formula  space group  system  theory  remark  defect formation energy [eV]
InGa5N4As2  Cm  neutral N vacancy (site 2 of 4), 36-atom cell, from the pure elements  HSE06 hybrid DFT  doubtful: it includes the strain energy of another functional's geometry  2.25
CdHg2Zn3Te6  Cm  neutral Zn vacancy (site 2 of 3), 36-atom cell, from the pure elements  HSE06 hybrid DFT  doubtful: it includes the strain energy of another functional's geometry  3.04
LiSrZnF6 (lithium strontium zinc fluoride)  P312  neutral F vacancy (VF), 27-atom supercell, elemental reference states  PET-MAD-S 1.6 (machine-learned potential)  -  0.60
TaPtTe5  Cmcm  neutral Te-on-Pt antisite, 42-atom cell, from the pure elements  PET-OMat-S (machine-learned potential)  doubtful: it includes the strain energy of another functional's geometry  1.86